At the transition-state theory with Eckart tunneling on ωB97M-V//ωB97X-D3(BJ) level, the gas-phase protolysis Hf(N(CH3)2)4 + CH3OH → Hf(N(CH3)2)3(CH3O) + HN(CH3)2 (remark: this method missed its lab check on rates; overstated, as the saddle lies below the reactants) shows a log10 of the bimolecular rate constant in cm³/(molecule·s) at 100 °C (high-pressure limit) of -10.0, a log10 of the bimolecular rate constant in cm³/(molecule·s) at 200 °C (high-pressure limit) of -10.9, a log10 of the bimolecular rate constant in cm³/(molecule·s) at 300 °C (high-pressure limit) of -11.5 and a log10 of the bimolecular rate constant in cm³/(molecule·s) at 400 °C (high-pressure limit) of -11.9.
According to r2SCAN+rVV10, a Pca2_1 ZrO2 (111) slab in vacuum (6 cation layers) (P ∥ c, 1 × (OH⁻ at +P, H⁺ at −P), 2 Y_Zr + 1 V_O per 46 Å² cell, dopants in the −P surface cation layer) (remark: this method missed its lab check; includes a lasting rearrangement of the host) has an E_seg(Y) relative to the slab's central layers (negative means segregation is preferred) of -0.662 eV per Y.
According to PBEsol on HSE06 geometries, Sc on Hf's site next to a vacancy of O in monoclinic HfO2 in P21/c (charge +2, spin 1/2, on the O site with 3 Hf at a mean 2.08 Å, about C1 symmetry, nucleus: Hf with 7 O at 2.03 to 2.23 Å, 2.19 Å from the atom with the most spin) (remark: the isotropic part lacks core polarization) has an isotropic hyperfine coupling constant of ¹⁷⁷Hf of -9.16 MHz and an axial part (A∥ − A_iso)/2 of the ¹⁷⁷Hf hyperfine tensor of -0.12 MHz.
According to LAK on r2SCAN geometries, an O atom (bonded to 1 Ga and 2 Zn; 3.81 Å from the defect) at an O vacancy (charge +2; the missing O was bonded to 1 Ga and 2 Zn; nearest metals Zn at 1.8 Å, Ga at 1.9 Å, Zn at 2.2 Å, Ga at 3.1 Å and Zn at 3.4 Å) in amorphous gallium zinc oxide with an atomic Ga:Zn ratio of 1:2 (remark: such values missed their lab check; a learned potential made the glass; includes a lasting rearrangement of the glass) has a ¹⁷O quadrupolar coupling constant C_Q of 4.43 MHz.
At the transition-state theory on r2SCAN+rVV10 with PBEsol's prefactor level, a single W adatom at a close-packed step of V(110) (remark: this method missed its lab check on barriers; the adatom is metastable, as it's lower once it enters or rearranges the surface) shows a k_terrace per path for hopping (T = 25 °C) of 1.1e+07 s⁻¹, a k_terrace per path for hopping (T = 100 °C) of 1.2e+08 s⁻¹, a k_terrace per path for hopping (T = 250 °C) of 1.8e+09 s⁻¹ and a k_terrace per path for hopping (T = 400 °C) of 8.2e+09 s⁻¹.
According to HSE06 ΔSCF on r2SCAN+rVV10 geometries, a Cl atom (bonded to 2 Al of the surface) of the adsorbed product of the step TiCl4 → TiCl3* + Cl* on bare AlN (10-10) substrate (coverage 1.08 × 10¹⁴ cm⁻²) (remark: not checked against measurements; the product may have lower forms) has a Cl 2p3/2 core-electron binding energy shift (ΔCEBE) relative to Cl bound to Ti in an isolated TiCl4 molecule of -2.55 eV.
At the r2SCAN on HSE06 geometries level, the complex formed by silicon-site vanadium and carbon-site fluorine in 4H-silicon carbide in P6_3mc (4H polytype, charge +3, spin 1/2, on the quasi-cubic site of C and the quasi-cubic site of Si, about C1 symmetry, nucleus: V with 4 C at 1.89 to 2.18 Å and 3 Si at 2.56 to 2.62 Å, part of the defect and with the most spin) shows an atomic spin population (Voronoi partitioning) of 0.931 electrons.
According to PBEsol on HSE06 geometries, the P_N–Ca_Ga center in wurtzite gallium(III) nitride (charge 0, spin 1/2, about C3v symmetry, nucleus: Ga with 4 N at 1.94 to 1.95 Å, 4.48 Å from the atom with the most spin, mean of 6 alike) (remark: the isotropic part lacks core polarization) has a Fermi contact term for ⁶⁹Ga of -6.46 MHz and a b(⁶⁹Ga) (axial hf term, A∥ = a + 2b) of 1.31 MHz.
At the transition-state theory on rev-vdW-DF2//r2SCAN+rVV10 level, the reaction O-H* + MoO2Cl2 → O-MoO2Cl* + HCl (first ligand exchange) on hydroxylated wurtzite ZnO(10-10), with 3.0 terminal OH, 3.0 bridging OH and 3.0 H2O per nm² (A_cell = 1.34 nm²) (remark: r2SCAN+rVV10 missed its lab check on barriers; other bonds change too; the products lie above the transition state) shows a base-10 logarithm of the forward reaction rate constant (s⁻¹) from the adsorbed complex at 100 °C of 7.1, a base-10 logarithm of the forward reaction rate constant (s⁻¹) from the adsorbed complex at 200 °C of 8.5, a base-10 logarithm of the forward reaction rate constant (s⁻¹) from the adsorbed complex at 300 °C of 9.3 and a base-10 logarithm of the forward reaction rate constant (s⁻¹) from the adsorbed complex at 400 °C of 9.9.
At the ωB97X-D3(BJ) level, the gas-phase ligand exchange SnCl2 + BBr3 → SnBrCl + BBr2Cl shows a singlet TS entropy with respect to the isolated reactants (step 1 of 2, 298 K, 1 bar) of -166.3 J/(mol K) and a ΔE_ZPE (separated reactants → transition state of singlet step 1 of 2) of 0.6 kJ mol⁻¹.
At the HSE06 on r2SCAN geometries level, AlP (F-43m) at a substitutional Se doping level of 7.6×10²⁰ cm⁻³ (P-site dopant fraction x = 3.12%) (periodic neutral impurities, r2SCAN lattice of the undoped host, spin-orbit coupling neglected) (remark: not checked against measurements) shows an Ω_cell × rms electron–dopant matrix element Mkk′ for k and k′ 1.15 Å⁻¹ apart at 0.00 eV from the band edge of 87 eV Å³.
At the RPBE ΔSCF on r2SCAN+rVV10 geometries level, an N atom (in C4H12N2Si; bonded to 2 C and Si) of reacted SiH2(NMe2)2 (split into C4H12N2Si (on Ir and O), H (on O) and H (on Ir)) on (2×2) phase of fcc-site O on Ir(111) at 1/4 ML coverage (coverage 0.98 × 10¹⁴ cm⁻²) (remark: its lab check passed, but had no case like this; other products may be lower) shows a N 1s core-level binding energy (CLBE, Fermi-level reference, aligned to one measured peak) of 398.30 eV.
At the PBEsol on HSE06 geometries level, the Y_Zr–Y_Zr center in monoclinic zirconium oxide (charge -1, spin 1/2, about C1 symmetry, nucleus: Zr with 7 O at 2.06 to 2.24 Å, 2.12 Å from the atom with the most spin) (remark: this charge is never the stable one; the isotropic part lacks core polarization) shows an anisotropic component (A∥ − A_iso)/2 of the ⁹¹Zr hyperfine tensor of 0.31 MHz.
According to r2SCAN+rVV10//rev-vdW-DF2, metal–ligand bond scission on Rh(211) (Rh(cyclo[C(CHCH3)CHCHCHCH])(cod)* → Rh(cod)* + cyclo[C(CHCH3)CHCHCHCH]*) (cod: 1,5-cyclooctadiene) (remark: the same calculation in rev-vdW-DF2 missed its lab check; a bond is so stretched that an adsorbate may be little more than its pieces; an adsorbate's ring lies on the surface, and has nearly left its metal; the slab's lower magnetic state isn't used) has a reaction barrier measured from the adsorbed reactant of 0.28 eV.
At the BEEF-vdW on rev-vdW-DF2 geometries level, an ordered monolayer of the thiol C8H18S (R-SH → RS* + ½ H2, R = octyl) on bare Al(111) (3.63 molecules per nm², 1 per cell) (remark: not checked against measurements; a thicker slab binds a little more weakly) shows a reaction energy per molecule relative to the uncoated surface and gas-phase molecules (negative = favorable) of -1.60 eV.
According to DFT-PBEsol, perovskite KNbO3 ((111) film at +2% biaxial strain, space group Cm) (remark: not checked against measurements) has an ω_min of the optical phonons at Γ (20-atom cell, nonanalytic term excluded) of 114 cm-1 and a maximum zone-center optical frequency ω_max for the 20-atom cell excluding LO-TO splitting of 866 cm-1.
At the hybrid DFT (HSE06) level, an O atom (bonded to 1 Al at 1.99 Å and 3 Ga at 2.02 to 2.06 Å; 2.6 Å from the defect's centre; 1.2 Å into the β-Ga2O3 from the interface) at an O vacancy (charge 0; 3.1 Å into the β-Ga2O3 from the interface) in a stack of a-Al2O3 on (-201)-oriented β-Ga2O3 (remark: one small model of the interface; the glass has partly ordered) shows a q_IAO(O) in the ground state of -0.76 e.
At the ωB97M-V/C-PCM//B3LYP-D4 level, acid attack by aqueous H3O⁺ on the silicon nitride model cluster Si(NH2)3-NH2 with hydrolysis of its Si–N bond (4 additional explicit water molecules, 1 M etchant, associative pathway, not the lowest path found) (remark: this method missed its lab check; a structure keeps a stray imaginary mode; ωB97M-V's Si-N barriers are far below those from measured etch rates) shows a free energy of activation ΔG_act (25 °C, max. rise from reactants or any prior minimum) of 36.4 kJ mol⁻¹.
At the transition-state theory with Eckart tunneling on CCSD(T)//ωB97X-D3(BJ) level, the gas-phase protolysis SiI2(OCH3)2 + HI → SiI3OCH3 + CH3OH (remark: the same calculation in ωB97M-V missed its lab check on rates; its basis overbinds saddles with such heavy atoms, so the barrier is probably too low) shows a log10 of the bimolecular rate constant in cm³/(molecule·s) at 100 °C (high-pressure limit) of -26.9, a log10 of the bimolecular rate constant in cm³/(molecule·s) at 200 °C (high-pressure limit) of -24.2, a log10 of the bimolecular rate constant in cm³/(molecule·s) at 300 °C (high-pressure limit) of -22.4 and a log10 of the bimolecular rate constant in cm³/(molecule·s) at 400 °C (high-pressure limit) of -21.1.
According to hybrid DFT (HSE06), the As_Ge–As_Ge center in rutile germanium oxide (q = +1, S = 1/2, approximately C_2v symmetry) (remark: this charge is never the stable one) has a total net spin on arsenic atoms of 0.30 electrons, a total net spin on germanium atoms of 0.07 electrons and a total net spin on oxygen atoms of 0.62 electrons.
At the r2SCAN ΔSCF level, an In atom (with a share of the trapped electrons; neighbours O at 2.17, 2.24, 2.26, 2.27 and 2.31 Å; nearest metal In at 3.09 Å; 1.74 Å from the defect) at an O vacancy (charge 0; the missing O was bonded to 2 In and 1 Ga; nearest metals In at 1.7 Å, In at 1.9 Å, Ga at 2.6 Å, Ga at 3.1 Å and Ga at 3.4 Å) in In-Ga-Zn oxide (amorphous, 3:2:1 metal atomic ratio) (remark: not checked against measurements; a learned potential made the glass) shows an In 3d core-level shift (CLS) from the mean In binding energy in the pristine film of -0.60 eV.
At the HSE06 on r2SCAN geometries level, an O atom (bonded to 3 Ga; 2.68 Å from the defect) at interstitial H (charge -1; as H on metal; nearest metals Ga at 1.7 Å, Ga at 1.9 Å, Ga at 2.8 Å, Ga at 3.2 Å and Ga at 3.3 Å) in Ga2O3 with an amorphous structure (remark: such values missed their lab check; a learned potential made the glass; usually not the lowest form at this charge) shows a ¹⁷O quadrupolar coupling constant C_Q of 4.87 MHz.
According to rev-vdW-DF2//r2SCAN+rVV10, the reaction WF6 → WF5* + F* (dissociative adsorption) on bare Au(111) (1.16 nm² cell) (remark: r2SCAN+rVV10 missed its lab check on barriers) has a forward reaction barrier from the adsorbed state of 2.27 eV, a transition state energy with respect to the isolated reactants of 2.03 eV and an overall energy barrier (largest rise from any state to a later one) of 2.27 eV.
At the RPBE ΔSCF on r2SCAN+rVV10 geometries level, a C atom (bonded to O and 2 C, and to Co of the surface; one of 2 alike) of intact adsorbed acetylacetone (enol) on uncovered (0001) face of cobalt (coverage 1.19 × 10¹⁴ cm⁻²) (remark: not checked against measurements) shows a core-level C 1s binding-energy shift (relative to C bonded to O and 2 C in gaseous Hacac, C-O 1.25 Å, C-C 1.43 to 1.50 Å, after adding the adsorbate-free surface's work function) of -2.46 eV.
According to r2SCAN+rVV10, a short-circuited Mo(110)/ZrO2(001)/Mo(110) capacitor with a polar Pca2_1 film (8 cation planes thick, bcc Mo strained to fit the film, abrupt single-domain model, polarization counted from cubic fluorite, with 1/2 F added for each outermost cation at its top interface, polarized away from the top interface, at the interface that the polarization points toward) (remark: not checked against measurements; the film reconstructed here) has a number of contacts per unit area between film O and electrode Mo atoms of 12.5 per nm², a min. contact length (film O to electrode Mo) of 2.09 angstrom, an average length of interfacial contacts between O atoms of the film and Mo atoms of the electrode of 2.18 angstrom, a number of contacts per unit area between film Zr and electrode Mo atoms of 27.5 per nm², a min. contact length (film Zr to electrode Mo) of 2.79 angstrom and an average length of interfacial contacts between Zr atoms of the film and Mo atoms of the electrode of 3.22 angstrom.
At the DD-r2SCAN level, B on Si's site next to Ge on Si's site in α-quartz SiO2 in P3221 (net spin 1 μB at charge -2 and 0 μB at charge -3, in a metastable form at charge -2) (remark: it has rearranged away from the named sites; one charge is never the lowest (negative U); the pair isn't bound at some charges; an unsure charge correction) shows a mass-weighted displacement ΔQ between charge states -2 and -3 of 2.72 amu^½ Å and a maximum ionic displacement between the -2 and -3 charge states of 0.27 angstrom.
According to ωB97M-V/C-PCM//B3LYP-D4, the cleavage of the In–P bond by HF in water for the In(OH)2(H2O)-PH2 cluster model of InP (6 additional explicit waters, etchant concentration 1 mol/L, via initial coordination of the entering group to the metal) (remark: this method missed its lab check; the change with temperature is unreliable; the metal has fewer neighbors than in many solids, so may react far more easily than its film; the metal may hold too few waters; ωB97M-V's barriers on metals are below measured ones) has a log10(k_Eyring/s⁻¹) per bond at 80 °C with 1 mol/L etchant of -2.3.
At the DFT (LDA) level, a bilayer of α-In2Se3-type In2Te3 (fourfold side down) on α-In2Se3-type In2Te3 (fourfold side up) sliding from AcBbA BaAcB to AcBbA CbBaC stacking (stacking notation starts at the bottom, capitals mark anions) (remark: not checked against measurements; a change to the β form may be easier than sliding) shows a sliding barrier (out of AcBbA CbBaC stacking) of 40.31 meV per unit cell, a sliding barrier per area (out of AcBbA CbBaC stacking) of 2.560 meV/Å² and a sliding barrier (out of AcBbA BaAcB stacking) of 21.87 meV per unit cell.
At the hybrid DFT (HSE06) level, In substituting for Hf near the a-HfO2/a-In3GaZn2O8 interface (site in the amorphous HfO2 film, 1.2 Å off interface 2, CN = 6 (O)) (remark: one site in one model; a metastable level; involves a charge at which the stack's own anions bond to each other; this method missed its lab check; includes rebonding) shows a mass-weighted displacement ΔQ between charge states +1 and 0 of 5.2 amu^½ Å.
At the r2SCAN+rVV10 on rescaled rev-vdW-DF2 geometries level, Sc in place of one Al atom 2.1 Å below the Al/Co-terminated CoAl(110) surface (remark: the same calculation in rev-vdW-DF2 missed its lab check on pure metals; the slab may have a lower magnetic state) shows an energy to replace one aluminum atom with scandium using the elemental solids as reservoirs of 0.86 eV and a ΔE_seg (this site minus the equivalent site at 4.1 Å depth) of -0.07 eV.
According to hybrid DFT (HSE06), the Nb_Bi defect in α-bismuth(III) telluride has a shortest Nb–Te bond length, q = -1 of 2.88 angstrom and a displacement of Nb from the lattice site in charge state -1 of 0.20 angstrom.
According to HSE06 on r2SCAN geometries, an O atom (neighbours Zn at 2.04 Å (which has 4 O), Zn at 2.05 Å (4 O), Zn at 2.07 Å (4 O), In at 2.07 Å (4 O); 2.31 Å from the defect) at an O vacancy (charge +2; the missing O was bonded to 2 In and 2 Zn; nearest metals In at 2.1 Å, In at 2.2 Å, Zn at 2.4 Å, Zn at 2.7 Å and Zn at 3.3 Å) in amorphous indium zinc oxide with an atomic In:Zn ratio of 1:1 (remark: such values missed their lab check; a learned potential made the glass) has a ¹⁷O quadrupolar coupling constant C_Q of -4.46 MHz and an EFG asymmetry parameter η of 0.17.